## Al2IrMgBa [P4/mmm, No. 123]
r2SCAN results
remark: metallic, and in good metals electrons carry most of the heat
ratio of bulk to shear moduli (K/G): 1.59
longitudinal wave velocity: 4.82 km s⁻¹
transverse wave speed c_T: 2.82 km s⁻¹
average speed of sound: 3.12 km s⁻¹
characteristic Debye temperature Θ: 324 K
minimum lattice thermal conductivity: 0.70 W/mK

## InF3 (indium trifluoride) [Im-3, No. 204]
r²SCAN + SOC results
E_g (r2SCAN+SOC): 5.12 eV
experiment: InF3 (R-3c): band gap 8.2 eV

## YRhAl [Pnma]
r2SCAN results
NN Rh–Al separation: 2.57 angstrom
NN Y–Rh separation: 2.86 angstrom

## VNaO2F2 [P21, No. 4]
r2SCAN results
mean atoms-in-molecules (AIM) basin volume for Na: 8.2 Å³
mean atoms-in-molecules (AIM) basin volume for V: 6.5 Å³
mean atoms-in-molecules (AIM) basin volume for O: 15.7 Å³
mean atoms-in-molecules (AIM) basin volume for F: 14.8 Å³